First-principles data

Formula & System & Functional & Remark & Result \\
\hline
MoF6 adsorbed on Mo/N-terminated β-Mo2N(001) & - & r2SCAN+rVV10//rev-vdW-DF2 & the same calculation in rev-vdW-DF2 missed its lab check; may include the slab's own magnetism & binding energy to the surface (negative if bound) -5.04 eV; formation energy referenced to solid Mo and gas-phase HF and H$_2$ -6.58 eV \\
adsorbed TiCl$_4$ on 4H-SiC(000$\bar{1}$):H with every surface C site bearing one H & adsorbed as the whole molecule, 1.02 per square nanometre & rev-vdW-DF2//r2SCAN+rVV10 & not checked against measurements; the gap nearly closes, so it's sensitive to the cell and method & ΔE$_{ads}$ (negative means binding) -0.39 eV \\